Calculated properties

orthorhombic Ni2GeP (#62)
functional: r2SCAN
average net Bader charge per Ni atom: 0.02 e
average net Bader charge per Ge atom: 0.22 e
average net Bader charge per P atom: -0.25 e